Calculated properties

NbBiSe2 (space group P-6m2) by r2SCAN+rVV10, from the optical spectrum -> Drude plasma energy ħω_p 4.66 eV
AuNbTi2 (space group P42/mmc) by r2SCAN+rVV10, from the optical spectrum -> Drude plasma energy ħω_p 3.13 eV